| Formula | Symmetry | Case | Method | Remark | Barrier to long-range 3D migration [eV] | Transition-state solution energy of Fe, highest saddle, vs. elemental bulk Fe [eV] | Energy of the true interstitial relative to the lowest-energy configuration, in which it occupies a host site [eV] | Diffusion barrier between interstitial sites, excluding paths that rest on a host atom's site [eV] |
|---|---|---|---|---|---|---|---|---|
| cubic nickel disilicide (NiSi<sub>2</sub>) | Fm-3m | iron interstitial migration | DFT (r2SCAN) | not checked against measurements | 3.56 | 4.07 | 0.20 | 4.17 |